DFT results

Q: What does MS2 give for Fr3CsPt2H4 (Amm2)?
A: The energy of mixing from Fr2PtH2 and Cs2PtH2 in the I4/mmm structure is 0.138 meV/atom.

Q: What does HSE06 hybrid DFT give for FrCs3Pt2H4 (Amm2) (remark: doubtful: it includes the strain energy of another functional's geometry)?
A: The energy of mixing from Fr2PtH2 and Cs2PtH2 in the I4/mmm structure is 0.551 meV/atom.